Computed values

r²SCAN predicts that antipolar orthorhombic (Pbca) ZrO<sub>2</sub> doped with 6.25 cat.% Ge (epitaxially strained to the (001) plane of the polar phase at +1% biaxial strain, in its own lowest-energy orientation, single Zr<sub>30</sub>Ge<sub>2</sub>O<sub>64</sub> SQS) (remark: not checked against measurements) has a calculated energy gap (counting any defect levels) of 3.72 eV.
RPBE//rev-vdW-DF2 predicts that the reaction CH3Br* → CH3* + Br* on Si-terminated TaSi2(10-12) has a transition-state energy referenced to the vapor-phase reactant of 1.22 eV.
PBEsol ΔSCF on r2SCAN+rVV10 geometries predicts that an O atom (in C8H21HfN2O2; bonded to C and Hf) of the adsorbed product of the step O-Hf(NEtMe)3* + glycol → O-Hf(NEtMe)2(OCH2CH2OH)* + HNEtMe (earlier: Hf(NEtMe)4 binds at O-H and loses NEtMe as HNEtMe) on α-cristobalite SiO2(101) with 4.9 single silanols per nm² (coverage 0.61 per nm²) (remark: not checked against measurements; the product may have lower forms) has a core-level O 1s binding-energy shift (relative to O bonded to H and C in gaseous glycol, the mean over its unlike such atoms) of -1.90 eV.
r²SCAN gives a pair made of B substituting for Be and a H interstitial defect (B<sub>Be</sub>–H<sub>i</sub>) in wurtzite beryllium monoxide (space group P6<sub>3</sub>mc) (charge -2, C1 symmetry, local vibrational mode: the 3rd highest of 3, a bend or wag of H across its bond to B) a proportion of the vibrational mode's kinetic energy localised on the hydrogen of the defect of 0.80, a proportion of the vibrational mode's kinetic energy localised on the boron of the defect of 0.04, a mode kinetic energy fraction on O at 1.57 Å from the defect's B of 0.04, a mode kinetic energy fraction on O at 1.58 Å from the defect's B of 0.03 and a polar angle θ of the displacement relative to c (defect H) of 44 °.
HSE06 on r2SCAN geometries predicts that interstitial Li in amorphous Si<sub>3</sub>N<sub>4</sub> (charge +1, Fermi level at the gap centre, ⟨lowest-energy site⟩ averaged over the simulation cells) (remark: not checked against measurements; a learned potential made the glass; the guest binds to a flaw of the glass in some cells; the glass settled further in some cells) has an E<sub>sol</sub> vs. isolated Li atom of -3.12 eV.
r²SCAN predicts that a Ga atom (with a share of the trapped electrons; neighbours O at 1.88, 1.97 and 2.02 Å; H at 1.71 Å; nearest metal In at 2.59 Å; 1.71 Å from the defect) at an O vacancy holding one H (charge -1; as H on metal; the missing O was bonded to 3 Ga; nearest metals Ga at 1.8 Å, Ga at 1.9 Å, Ga at 2.2 Å, Ga at 3.3 Å and Ga at 3.9 Å) in amorphous In-Ga oxide (In:Ga = 1:5) (remark: not checked against measurements; a learned potential made the glass; metals trap two of the electrons, and in HSE06 such forms are almost never as stable as charge +1; without the cell's charged background, about 0.2 eV higher per unit of positive charge; with the core hole its sign may differ) has an initial-state gallium 1s core-electron binding energy minus its mean value in the film without defects of 0.17 eV and a Ga 1s binding energy shift without final-state effects, relative to the same atom in the absence of the defect of 0.43 eV.
r²SCAN gives substitutional Ta (TaSi) in elemental silicon-I (N↑ − N↓ equivalent to 1 μB at q = 0 and 2 μB at q = -1) (remark: such values missed their lab check) a photoluminescence linewidth at 0 K for recombination of a conduction-band electron with the defect in charge state 0 of 0.06 eV and a FWHM at 0 K of the luminescence from hole capture by a centre of charge -1 of 0.06 eV.
B2GP-PLYP-D3(BJ)//ωB97X-D3(BJ) predicts that Al⁻ formation from gaseous Al(OH<sub>2</sub>) by electron attachment with loss of neutral H<sub>2</sub>O (remark: not checked against measurements; a structure keeps a stray imaginary mode; the neutral has a lower form) has a thermodynamic energy threshold E<sub>thr</sub> at 0 K of 0.00 eV.
r²SCAN gives one Al interstitial in hydrogenated amorphous silicon carbide, a-SiC:H, at 42% H (charge state 0, averaged over cells) (remark: the glass is a bond-switching model) a net spin moment at the migration saddle point of 1 Bohr magnetons, a nearest-neighbour distance of Al at the migration saddle point of 1.77 Å and a saddle-point strain energy of the amorphous network during migration of 3.92 eV.
r²SCAN gives Ti at a Ni site of the [1-10] Σ9 (221) symmetric tilt grain boundary in NiAl with the CsCl structure (solute on the most highly compressed Ni site, 0.74 nm² of boundary per solute atom) (remark: not checked against measurements) a solute segregation energy, referenced to a substitutional site in bulk NiAl (negative values favour segregation) of -0.64 eV.
transition-state theory with Eckart tunneling on r2SCAN-D4//ωB97X-D3(BJ) (ωB97X-V for some structures) predicts that the exchange reaction WF<sub>6</sub>(g) + Al(CH<sub>3</sub>)<sub>2</sub>Cl(g) → WClF<sub>5</sub>(g) + Al(CH<sub>3</sub>)<sub>2</sub>F(g) (remark: not checked against measurements) has a decadic logarithm of the reaction rate constant in cm³ per molecule per second at 100 °C in the high-pressure limit of -18.3, a decadic logarithm of the reaction rate constant in cm³ per molecule per second at 200 °C in the high-pressure limit of -17.5, a decadic logarithm of the reaction rate constant in cm³ per molecule per second at 300 °C in the high-pressure limit of -16.9 and a decadic logarithm of the reaction rate constant in cm³ per molecule per second at 400 °C in the high-pressure limit of -16.6.
LAK on r2SCAN geometries predicts that a Ga atom (bonded to 4 O; 2.54 Å from the defect) at interstitial H (charge -1; as H on metal; nearest metals Ga at 1.6 Å, Ga at 2.5 Å, Ga at 2.6 Å, Ga at 2.8 Å and Ga at 3.7 Å) in amorphous-phase Ga<sub>2</sub>O<sub>3</sub> (remark: such values missed their lab check; a learned potential made the glass; usually not the lowest form at this charge; includes a lasting rearrangement of the glass) has a ⁷¹Ga quadrupole coupling C_Q (eQV_zz/h) of 20.5 MHz.
LAK on r2SCAN geometries predicts that an O atom (bonded to 1 Ga and 3 Zn at 1.97 to 2.05 Å) in amorphous In-Ga-Zn-O (In:Ga:Zn = 1:3:6) (quenched structure 4, no defects) (remark: such values missed their lab check; a learned potential made the glass) has a ¹⁷O quadrupolar coupling constant C_Q of 1.41 MHz.
ωB97M-V/C-PCM//B3LYP-D4 with no outer waters gives the aqueous equilibrium [WO3(OH)]⁻ + H3PO4 + H2O ⇌ [WO2(HPO4)(OH)(H2O)2]⁻ (ligand, in any protonation state: phosphate) (remark: not checked against measurements, and ωB97M-V/SMD's mean absolute error on binding constants is 8.1 log units) a log10(K<sub>eq</sub>) at T = 25 °C of 5.6.
r²SCAN gives tetragonal (P42/nmc) Hf0.5Zr0.5O2 with Mg on 3.12% of the cation sites and compensating vacancies on 1.56% of the O sites (clamped to the polar phase's (001) plane at +1% biaxial strain, in its own lowest orientation, one quasi-random Zr16Hf15MgO63 cell) (remark: not checked against measurements; the tetragonal cell is distorted, and is tetragonal only on average) a mean high-frequency relative permittivity of 4.79.
transition-state theory on optB88-vdW//r2SCAN+rVV10 gives tetrakis(dimethylamido)hafnium adsorbed on a full inhibitor layer of 1-hexyne (bound by BuCCH → C6H9* + ½ H2; 6.3 per nm²), less one molecule per cell, on clean Ru(0001) surface (in-plane cell area 1.57 nm², pressure of the gas 10 Pa) (remark: not checked against measurements; with estimated vibrations) a log10 of the equilibrium fractional coverage by the intact molecule at 250 °C, ignoring reactions of -8.5.